{"compound": "β-Si3N4 (0001) facet functionalized with NH2 at 6.0/nm² and NH at 6.0/nm²", "system": "N atom (in BCl2H5HfN3; bonded to H, B and Hf; donating an H bond to N) of the adsorbed product of the step Hf-N-H* + BCl3 → Hf-N-BCl2* + HCl (earlier: HfCl4 binds at N-H and loses Cl as HCl, then NH3 replaces the grafted group's Cl with NH2, releasing HCl (three times)), surface concentration Γ = 0.67 nm⁻²", "method": "r²SCAN on r²SCAN+rVV10 geometries", "remark": "the product may have lower forms", "ground-state Bader charge of N [e]": -1.74, "atoms-in-molecules (AIM) charge on N with the core vacancy present and its charge counted [e]": -1.46, "extra electrons in the adsorbate's Bader volumes with the core hole relative to the ground state (overestimate of charge transfer)": 0.22}